{"formula": "low quartz (SiO2)", "case": "zirconium-hafnium pair (ZrSi–HfSi), charge +1, spin 1/2, about C1 symmetry, nucleus: Si with 4 O at 1.60 to 1.62 Å, 3.28 Å from the atom with the most spin", "xc": "HSE06", "remark": "the isotropic part lacks core polarization", "eigenvalue of A(²⁹Si) closest to zero [MHz]": 0.61, "middle principal silicon-29 HFC value by magnitude [MHz]": 1.83, "²⁹Si HF tensor principal value Aii (largest in magnitude) [MHz]": 1.98}
{"formula": "F-terminated rutile TiO2(110) with terminal and bridging fluorine densities of 5.2 and 5.2 nm⁻², respectively", "case": "etch step *TiF + *O + HF(g) + H2O(g) → *TiF-F + *O-H + H2O(g) (HF splitting its H-F bond over TiF and O, with H2O as the proton's relay), surface unit cell of 1.15 nm²", "xc": "r2SCAN+rVV10", "remark": "sensitive to the slab's thickness; the saddle covers only a later part of the step; the surface is metastable, as it has a lower form", "Ti-F separation at the saddle point (bond formed in the reaction) [angstrom]": 1.82, "O-H distance at the transition state (a bond that the reaction forms, shorter of two) [Å]": 0.97, "O-H distance at the transition state (a bond that the reaction forms, longer of two) [Å]": 1.20, "interatomic F-H distance in the activated complex (bond cleaved by the reaction) [angstrom]": 1.86, "interatomic O-H distance in the activated complex (bond cleaved by the reaction) [angstrom]": 1.26, "lower bound on the imaginary frequency of the transition state [cm⁻¹]": 374}
{"formula": "amorphous form of In2O3", "case": "In atom (bonded to 6 O; 2.84 Å from the defect) at two interstitial H from a split H2 (charge 0; as one H on metal and a hydroxyl; the metals nearest to either H are In at 1.7 Å, In at 2.7 Å, In at 2.8 Å, In at 2.9 Å and In at 3.2 Å)", "xc": "r2SCAN", "remark": "not checked against measurements; a learned potential made the glass; includes a lasting rearrangement of the glass; with the core hole its sign may differ", "initial-state indium 1s core-electron binding energy minus its mean value in the film without defects [eV]": -0.13, "initial-state In 1s core-level binding energy shift relative to the same atom in the defect-free structure [eV]": -0.06}
{"formula": "zero-bias (short-circuit) wurtzite GaN(0001) capacitor with two IrO2-terminated SrIrO3(001) contacts", "case": "8 cation planes, cubic perovskite SrIrO3 electrodes pseudomorphically strained to the film, single domain", "xc": "r2SCAN+rVV10", "remark": "not checked against measurements; an electrode reconstructed; an interface reacted; sensitive to spin", "out-of-plane electric field in the film (negative when opposite to the polarization) [MV/cm]": -1.0}
{"formula": "4H-SiC", "case": "vacancy-arsenic pair (VSi–AsSi), hexagonal and quasi-cubic Si sites, net spin 2 μB at charge +1 and 3 μB at charge 0, metastable configuration at charge +1", "xc": "HISS", "remark": "the same atoms are lower as another defect; may be a broken-symmetry spin state; the spin is unsure; such values missed their lab check", "structural relaxation energy of the q = +1 state from the atomic positions of the q = 0 state [eV]": 0.37, "HR factor, q = +1, starting at the q = 0 geometry": 6.6, "effective vibrational energy ħΩ of the charge +1 state along the +1/0 configuration coordinate [meV]": 48, "structural relaxation energy of the q = 0 state from the atomic positions of the q = +1 state [eV]": 0.31, "HR factor, q = 0, starting at the q = +1 geometry": 5.8, "effective vibrational energy ħΩ of the charge 0 state along the +1/0 configuration coordinate [meV]": 45}
{"formula": "rhombohedral AlLaO3", "case": "germanium in an interstitial position (Ge_i), lowest-energy state along the hop path", "xc": "r2SCAN", "remark": "rough, as the host's stress is far from linear; depends on the cell's size; a rival form or path lies close; not checked against measurements", "relaxation volume ΔV_rel of the 0 charge state [Å^3]": 26.7}
{"formula": "elementary step HCOOH(ad) → HCOO(ad) + H(ad) on acac-modified Rh(111) (ligand density 1.9 nm⁻²)", "case": "1.57 nm² cell, acac: acetylacetonate", "xc": "harmonic transition-state theory on RPBE//rev-vdW-DF2", "remark": "any barrier to entering the layer is left out", "log10 of the unblocked reaction probability per gas-surface encounter at 300 °C (no blocking by the layer)": -6.8}
{"formula": "In-Zn-O in the amorphous phase (In:Zn at. ratio 1:2)", "case": "Zn atom (bonded to 5 O; 3.60 Å from the defect) at interstitial H (charge +1; as a hydroxyl; nearest metals Zn at 2.5 Å, Zn at 2.5 Å, Zn at 2.7 Å, Zn at 2.7 Å and In at 2.8 Å)", "xc": "HSE06 on r2SCAN geometries", "remark": "such values missed their lab check; a learned potential made the glass", "⁶⁷Zn quadrupole coupling constant (C_Q) [MHz]": -13.7}
{"formula": "reaction Ni(CH2CHCH2)(Cp)* → Ni(CH2CCH2)(Cp)* + H* on Ni-terminated δ-Ni2Si(100) (axes b < a < c) precovered with 1.9 CH2CHCH2 per nm²", "case": "1.05 nm² surface supercell", "xc": "harmonic transition-state theory on r2SCAN+rVV10//rev-vdW-DF2", "remark": "the same calculation in rev-vdW-DF2 missed its lab check on clean surfaces' barriers; the layer rearranges into a higher form than its reference, and a lower one may exist; close to its periodic image, so may depend on the cell's size; DFT didn't follow the whole path; may be too fast, as any rise to the separated fragments isn't counted", "log10 of the unblocked reaction probability per gas-surface encounter at 300 °C (no blocking by the layer)": 0.0}
{"formula": "AlN(0001), with NH2 on three in four of the top Al atoms and NH3 on the rest", "case": "F atom (in HF; bonded to H; accepting 2 H bonds from N, donating an H bond to N) of reacted ClF3 (split into ClF2 (with no bond to the surface) and F (on H)), coverage 1.00 per nm²", "xc": "r2SCAN+rVV10", "remark": "the slab has an unscreened polarization field; other products may be lower", "d(F–H) [angstrom]": 1.17, "min. accepted H-bond length (H···A, donor N) [angstrom]": 1.61, "d(H···N) of the donated H-bond [angstrom]": 2.23, "vertical distance above the highest heavy atom of the adsorbate-free surface [angstrom]": 1.6}
{"formula": "clean amorphous HfO2 surface", "case": "surface Hf atom (bonded to 5 O, and to S of the adsorbate; 1.7 Å below the adsorbate-free surface's top heavy atom) beside reacted H2S (split into SH (on Hf) and H (on O)), surface coverage 0.84 nm⁻²", "xc": "r2SCAN ΔSCF on r2SCAN+rVV10 geometries", "remark": "its lab check passed, but had no case like this; one small patch, and a learned potential made the glass; other products may be lower; less sure for a transition metal in a compound", "Hf 4f7/2 BE shift from the substrate signal [eV]": 0.01, "Hf 4f7/2 BE shift from the substrate line (initial-state part only) [eV]": 0.05, "Hf 4f7/2 XPS shift due to final-state effects, measured from the substrate's own peak [eV]": -0.04}
{"formula": "hydrogen transfer from CH2CCC* to the Sc/Si-terminated ScSi(010) surface (c < a < b axis convention) to give CHCCC* and H*", "xc": "RPBE//rev-vdW-DF2", "remark": "not checked against measurements", "ΔEr (each adsorbed species calculated separately) [eV]": 0.35}